ordered Mg₀.₂₅Cd₀.₇₅S in #31
functional: r²SCAN+rVV10 with the gap of HSE06, with independent particles
largest principal refractive index at 1550 nm: 2.22

Co₃RbO₆ in #12
functional: HSE06
magnetic moment: 0.00 μB per atom

InS in #194
functional: DD-r²SCANH with spin-orbit coupling
calculated Eg: 2.11 eV
measured: InS (orthorhombic, Pnnm): band gap = 1.9 eV

Al₂ZnNi₅ in #55
functional: r²SCAN+rVV10
magnetic moment: 0.00 μB per atom